HSE06 hybrid DFT run on substitutional P at a Si dangling-bond site back-bonded to three N atoms near the SiO2/Si3N4 interface, 6.8 Å into the amorphous Si3N4 from interface 1 (remark: one site in one model; a metastable level; the glass itself may hold the carrier; this method missed its lab check) finished: transition level above valence band of amorphous Si3N4 (0/-1) = 3.63 eV
HSE06 hybrid DFT run on N vacancy near the interface of Si3N4 on polar GaN surfaces, 1.2 Å into the amorphous Si3N4 from interface 1, the Ga face, (0001), of GaN against Si3N4, at a site bonded to 1 Ga + 2 Si (remark: one site in one model; the glass itself may hold the carrier; this method missed its lab check) finished: transition level above valence band of amorphous Si3N4 (+1/0) = 2.22 eV, transition level below conduction band of amorphous Si3N4 (+1/0) = 2.23 eV, transition level above valence band of GaN (0/-1) = 2.89 eV, transition level below conduction band of GaN (0/-1) = 0.32 eV, transition level above valence band of amorphous Si3N4 (0/-1) = 2.40 eV, transition level below conduction band of amorphous Si3N4 (0/-1) = 2.05 eV
HISS run on N vacancy near the amorphous Al2O3/amorphous Si3N4 interface, 0.2 Å into the amorphous Si3N4 from interface 2, at a site bonded to 2 Al + 2 Si (remark: one site in one model; a metastable level in HSE06; the defect moves or rebonds away from this site; includes a wider rearrangement of the stack; the same calculation in HSE06 missed its lab check) finished: transition level above valence band of amorphous Si3N4 (+2/+1) = 1.53 eV